MACE-MPA-0 (machine-learned potential) run on GaAlInAs2Sb (space group Cm) finished: aggregate compressional wave velocity VP = 4.117 km/s, shear sound speed (polycrystalline) = 2.196 km/s, Debye temperature from elastic constants = 241.6 K
MACE-MPA-0 (machine-learned potential) run on NbHfK2O6 (space group Fm-3m) finished: aggregate compressional wave velocity VP = 6.886 km/s, shear sound speed (polycrystalline) = 3.904 km/s, Debye temperature from elastic constants = 537.0 K
HSEsol run on Cd3MgTe3S (space group Cm) finished: aggregate compressional wave velocity VP = 3.607 km/s, shear sound speed (polycrystalline) = 1.732 km/s, Debye temperature from elastic constants = 184.6 K
DFT-PBEsol run on GaVHf (space group Imma) finished: aggregate compressional wave velocity VP = 5.004 km/s, shear sound speed (polycrystalline) = 2.809 km/s, Debye temperature from elastic constants = 369.0 K